Simulation summary

| compound | symmetry | case | method | remark | result |
|---|---|---|---|---|---|
| In2S3 (indium sulfide) | - | atomically thin sheet | PBEsol | doubtful | lattice constant b 9.783 Å |
| MgSn3O4 | Cm | - | PBE+D3(BJ) | - | lattice constant b 4.363 Å; lattice constant c 11.50 Å; density 5.781 g/cm³; mean distance to the nearest neighbour 2.099 Å; β of the conventional cell 99.79 °; shortest distance from O to its first shell of neighbours 1.970 Å |
| triclinic BiPbP12 | P-1 | - | PBEsol | doubtful | lattice constant b 6.977 Å |
| orthorhombic AuCuSn8 | C222 | uniaxial strain ε = -1% along [100] | PBEsol | doubtful: the k-mesh, or the interpolation on it, may be too coarse | lattice constant b 11.72 Å; lattice constant c 6.441 Å; density 8.355 g/cm³; mean distance to the nearest neighbour 2.772 Å; shortest distance from Au to its first shell of neighbours 2.859 Å; longest distance from Au to its first shell of neighbours 2.883 Å |
| monoclinic ordered GeS0.5Se0.25Te0.25 | Pm | +1% equibiaxial strain in (001) | rev-vdW-DF2 | - | lattice constant b 3.887 Å; lattice constant c 10.94 Å; density 4.847 g/cm³; mean distance to the nearest neighbour 2.499 Å; shortest distance from Te to its first shell of neighbours 2.735 Å; strain normal to the (001) plane -0.561 % |
| orthorhombic ordered K0.5Li0.5AuS | Amm2 | +1.6% equibiaxial strain in (001) | PBE | - | lattice constant b 5.965 Å; lattice constant c 8.326 Å; density 5.159 g/cm³; mean distance to the nearest neighbour 2.517 Å; shortest distance from K to its first shell of neighbours 3.088 Å; longest distance from K to its first shell of neighbours 3.677 Å |
| orthorhombic CuSn4 | Ccce | +3% equibiaxial strain in (010) | PBEsol | doubtful: the k-mesh, or the interpolation on it, may be too coarse | lattice constant b 11.35 Å; density 7.523 g/cm³; mean distance to the nearest neighbour 2.764 Å; shortest distance from Cu to its first shell of neighbours 2.764 Å; longest distance from Cu to its first shell of neighbours 2.819 Å; strain normal to the (010) plane -4.000 % |
| orthorhombic Pb2CdWO6 | Imm2 | - | r²SCAN | doubtful | lattice constant b 8.122 Å |